Calculated properties

CH3C(C)CH3(ads) → CH3C(C)CH2(ads) + H(ads) on the Mo(110) surface / harmonic transition-state theory on r2SCAN+rVV10//rev-vdW-DF2 (remark: the same calculation in rev-vdW-DF2 missed its lab check on barriers) / log10 of the forward rate constant in s⁻¹ at 200 °C: 9.7 / log10 of the forward rate constant in s⁻¹ at 300 °C: 10.2 / log10 of the forward rate constant in s⁻¹ at 400 °C: 10.5 / log10 of the site-normalized backward rate constant in s⁻¹ at unit coverages, 300 °C: 3.2